{"formula": "AlMo4V5", "sg": "P4/mmm, no. 123", "xc": "r²SCAN", "enthalpy of formation [eV per atom]": -0.2}
{"formula": "MoVC", "sg": "P3m1, no. 156", "xc": "r²SCAN", "surface energy for the energetically favored orientation and termination [J/m2]": 3.19, "work function ϕ of the energetically favoured termination of the easiest-to-form crystal face [eV]": 3.97}
{"formula": "CaLu2O4", "sg": "Pnma", "case": "interstitial Na", "xc": "the study of a defect (r2SCAN, against HSE06's band edges)", "ΔE_f of the defect at midgap under optimal growth conditions for its formation [eV]": 2.16, "E_f(Na_i) at E_F = E_VBM + E_g/2 with μ_Na at its elemental value [eV]": 2.16}
{"formula": "Bi4In4Ba3", "sg": "Immm, no. 71", "case": "(121) surface", "xc": "r2SCAN+rVV10", "work function [eV]": 3.7}
{"formula": "layered lithium chromium oxide", "sg": "R-3m, no. 166", "xc": "HSE06", "calculated band gap [eV]": 5.0}
{"formula": "CO2", "sg": "Cmce", "xc": "r2SCAN+rVV10", "calculated band gap [eV]": 7.2}
{"formula": "HoSeBr", "sg": "Pmmn, no. 59", "xc": "G0W0@r2SCAN", "remark": "4f levels left out", "calculated direct–fundamental quasiparticle gap difference (G₀W₀, electron–hole interaction neglected) [eV]": 0.00}
{"formula": "lanthanum stannate (La2Sn2O7)", "sg": "P2_1/c, no. 14", "xc": "r²SCAN", "remark": "with most of the surface rearranged", "elongation of the equilibrium crystal shape": 1.06, "flatness of the crystal's equilibrium form": 1.107, "fractional area of the dominant set of symmetry-equivalent faces on the Wulff polyhedron [%]": 23, "average surface energy γ_avg of the Wulff particle [J/m2]": 0.84, "formation energy of a 5 nm nanoparticle [eV per atom]": -2.516, "sphericity of the Wulff shape": 0.94}
{"formula": "Ga2Ta4C", "sg": "Pbam, no. 55", "case": "(061) surface", "xc": "r²SCAN", "work function [eV]": 3.9}
{"formula": "yttrium monoxide (YO)", "sg": "Fm-3m, no. 225", "case": "(100) surface", "xc": "r²SCAN", "H adsorption energy (r2SCAN) [eV]": -0.82, "S adsorption energy (r2SCAN) [eV]": -3.23, "difference in adsorption energies (H minus S) at the r²SCAN level [eV]": 2.40}
{"formula": "InSm3C", "sg": "Pm-3m, no. 221", "xc": "r²SCAN", "enthalpy of formation [eV per atom]": -0.6}
{"formula": "Bf-titanium monoboride", "xc": "r2SCAN+rVV10", "enthalpy of formation [eV per atom]": -0.9, "lab value": "TiB (orthorhombic, Pnma): formation enthalpy -160.2 kJ/mol (298 K)"}
{"formula": "NiHf15O32", "sg": "P1", "xc": "r²SCAN", "density [g cm⁻³]": 10.08, "formation energy ΔE_cp relative to the most competing phases [meV atom⁻¹]": 50, "cohesive energy of the solid [eV per atom]": 7.55}
{"formula": "Pt4Ta11", "sg": "P4_2/mnm, no. 136", "case": "(210) surface", "xc": "r²SCAN", "E_surf [J/m2]": 2.9}
{"formula": "HfCa6O8", "sg": "Fm-3m, no. 225", "case": "La at the Hf position", "xc": "r2SCAN, against HSE06's band edges", "acceptor energy level E_A measured from the top of the valence band [eV]": 1.72, "distance of the deepest charge transition level from the closer band edge [eV]": 1.72}
{"formula": "ZnMn3N antiperovskite", "case": "(111) surface", "xc": "r²SCAN", "work function [eV]": 4.7}